| formula | space group | case | method | remark | result |
|---|---|---|---|---|---|
| YSc2AlO6 | R3, no. 146 | Sn substitutional on Al (Sn_Al), 1/4 substitution | PBEsol | - | net spin moment of the cell 1 μB; largest spin moment on one atom 0.212 μB |
| (101) Hg2SiS4 surface | I-42m, no. 121 | 15.1 Å thick film | HSE06 | - | calculated smallest direct gap 2.847 eV |
| (10-10) MgNi surface | P6_3/mmc, no. 194 | 8.6 Å thick film | LDA | - | work function 3.68 eV |
| Zr2V3Mn | R-3m | Hf substituting for Zr, 1 in 8 | HSEsol | - | density of states within about 0.4 eV of the Fermi level 0.795 states/eV per atom |
| (110) VW surface | Fd-3m, no. 227 | 8.7 Å thick film | AM05 | - | work function 4.38 eV |
| (11-20) TlSbTeO6 surface | P312, no. 149 | 7.9 Å thick film | PBEsol | - | surface energy 0.82 J/m2 |
| Cd3Zn3S4Te2 | P3m1, no. 156 | neutral Te on the S site (Te_S) (site 2 of 4), 36-atom cell, μ_i = μ_i(pure element) | r2SCAN+rVV10 | - | defect formation energy 1.07 eV |
| Ta5Ru6Pt | C2/m, no. 12 | - | PBEsol | doubtful: it relaxed to a cell whose proportions differ from the given one's by over 8% | density of states within about 0.4 eV of the Fermi level 0.619 states/eV per atom |
| La5CSe4 | I4, no. 79 | S substitutional on Se (S_Se), 1/12 substitution | HSE06 | - | density of states within about 0.4 eV of the Fermi level 0.370 states/eV per atom |
| SrYAu2Zn2 | P-3m1 | (11-20) surface, 9.1 Å film | HSEsol | doubtful | density of states within about 0.2 eV of the Fermi level 0.608 states/eV per atom |
| AgCu2GaS4 | Pmn2_1, no. 31 | - | GAM | - | density of states within about 0.4 eV of the Fermi level 0.715 states/eV per atom |
| GaAl3N2P2 | Cm, no. 8 | - | PET-OMAD-S (machine-learned potential) | - | shear modulus (Hill average) 57.55 GPa; Young's modulus (Hill average) 147.8 GPa; Poisson's ratio (Hill average) 0.284; Vickers hardness (empirical estimate) 8.690 GPa; longitudinal speed of sound in a polycrystal 7.564 km/s; transverse speed of sound in a polycrystal 4.155 km/s |